Computed values

Cd3Zn5S8 (space group P3m1) / HSE06@PBE / calculated widest DOS gap near the Fermi level EF: 2.328 eV / calculated HOMO-LUMO gap: 2.328 eV